crystal & symmetry & case & method & result \\
\hline
CuAg7 & Fm-3m & +2% biaxial strain in the (100) plane, other dimensions held & EAM (force field) & energy relative to the unstrained structure 9.122 meV atom⁻¹; mean biaxial stress (tension positive) 4.211 GPa \\
MgSc₄Se₈Zn & No. 216 & under biaxial strain of +0.5% in the (001) plane & DFT-r2SCAN & calculated band gap Eg 0.95 eV \\
AlAsCo₂Ta₂ & No. 122 & - & DFT-HSE06 & ρ 10.71 g/cc; average nearest-neighbor distance 2.438 Å; unit-cell parameter a 5.641 Å; cell length c 11.34 Å; average As-site bond length (4 nearest neighbors) 2.421 Å \\
Pt5Cu & P4/mmm & - & DFT-r2SCAN & ρ 19.53 g/cc; average nearest-neighbor distance 2.706 Å; unit-cell parameter a 2.770 Å; cell length c 11.51 Å; average Pt-site bond length (12 nearest neighbors) 2.765 Å \\